rhodium scandium bromide (RhScBr₆) [C2] by rVV10 => average volume per atom 28.2 Å3/atom
Cu₂HgGeS₃Te [Cm] by r2SCAN-L => average volume per atom 22.3 Å3/atom
hafnium tantalum silicide (HfTaSi₂) [P4/mmm] by GGA-PBEsol => average volume per atom 15.9 Å3/atom
HfSi₅C₄Ge₂ [P3m1] by PET-MAD-S 1.6 (machine-learned potential) => E_f 0.12 eV/atom